Computed values

* CuTiSbS4 (space group C2/m): r2SCAN+rVV10 volume per atom 24.0 Å3/atom